Task: estimate the r2SCAN result for Ni2ScCeGe2 [P-3m1].
Answer: magnetic moment 0.00 μB per atom